- CrSbO4 (space group Cmmm): r²SCAN+U and HSE06 static εr 10.4
- Cu2ZnSnS4 (space group I-42m), p-type transport: HSE06 + spin-orbit coupling S (900 K, doping 1e+18 cm⁻³) 723 uV/K, S (900 K, doping 1e+19 cm⁻³) 533 uV/K, S (900 K, doping 1e+20 cm⁻³) 337 uV/K, S (900 K, doping 1e+21 cm⁻³) 159 uV/K
- CsFe3(SeO3)2F6 (space group P-3m1): r²SCAN+U single-axis rms displacement u_rms (Cs, 298 K) 0.149 angstrom, single-axis rms displacement u_rms (Fe, 298 K) 0.093 angstrom, single-axis rms displacement u_rms (Se, 298 K) 0.101 angstrom, single-axis rms displacement u_rms (O, 298 K) 0.124 angstrom, single-axis rms displacement u_rms (F, 298 K) 0.146 angstrom
- V2Te2O9 (space group Fdd2): r2SCAN calculated energy gap of the non-polar reference 0.26 eV
- tetragonal CsAuBr3 perovskite (space group I4/mmm), at T = 300 K: r²SCAN+rVV10 third-order force as a percentage of the second-order force for classical thermal displacements 24, percentage of the inverse lifetime of heat-carrying phonons due to four-phonon collisions 25, percentage contribution of tunneling to thermal conductivity 23
- ZnGaAlF6 (space group P312): r2SCAN Kurtz–Perry effective second-harmonic generation coefficient dKP 0.16 pm/V, largest second-harmonic generation d coefficient for all-parallel polarisations 0.23 pm/V, nonlinear optical Miller delta δM 0.061 pm/V
- CaBiO2Cl (space group P21/m): r2SCAN gravimetric heat capacity at constant volume (298 K) 0.339 J/g·K
- Ba2CuO2Br (space group R-3m): r²SCAN+rVV10 √⟨u_c²⟩ of Br at 298 K 0.116 angstrom, rms displacement of Br perpendicular to c at 298 K 0.138 angstrom